According to r2SCAN+rVV10, Bi$_{2}$Ba$_{2}$O$_{5}$ in Pmn2$_{1}$ has a density of 8.06 g/cc, a crystal binding energy relative to isolated atoms of 4.73 eV per atom and a D(E$_{F}$) of 0.007 per eV per atom. At the VASP (PBE+U) level, Sb in GaN shows an E$_{t}$ − E$_{v}$ of 0.8243 eV, an E$_{b}$ (hole capture) of 0.306 eV, a temperature of the DLTS peak of 472 K and an optical emission energy E$_{em}$ of 2.20 eV. As measured, GaCuS2 (I-42d) has a band gap of 2.38 eV (chalcopyrite, 298 K). At the HSE level, chalcopyrite GaCuS$_{2}$ in I$\bar{4}$2d shows a calculated E$_{g}$ of 2.20 eV. At the r²SCAN level, Sr2CeO4 in Pbam shows a mean atomic volume of 16.3 Å³ per atom.